DFT results

compound; case; functional; remark; Arrhenius E_des for intact molecular desorption at 250 °C [eV]; log10 k_des (k_des in s⁻¹) for desorption of the intact molecule at 150 °C; log10 k_des (k_des in s⁻¹) for desorption of the intact molecule at 250 °C; log10 k_des (k_des in s⁻¹) for desorption of the intact molecule at 350 °C
a-SiO₂ (4.1 OH/nm²); "TiCl4 adsorbed on a full inhibitor layer of bis(dimethylamino)dimethylsilane (bound by SiMe2(NMe2)2 + H* → SiC4H12N* + C2H7N; 2.1 per nm²), in-plane cell area 1.45 nm²"; transition-state theory on HSE06-D3(BJ)//r2SCAN+rVV10; "not checked against measurements; one patch of a glass that a learned potential made; the slab has a lower form; with estimated vibrations"; 0.62; 10.0; 11.4; 12.4